Simulation summary

The gold-nitrogen pair (Au(Si)–N(Si)) in diamond cubic Si (Fd-3m, #227) (charge +1, spin 1/2, about C1 symmetry, nucleus: Si with 3 Si at 2.33 to 2.36 Å and 1 Au at 2.42 Å, with the most spin) was studied in hybrid DFT (HSE06) (remark: the isotropic part lacks core polarization), where its isotropic ²⁹Si hyperfine coupling a equals -63.8 MHz and its axial ²⁹Si hyperfine coupling b (A∥ = a + 2b) equals -26.4 MHz.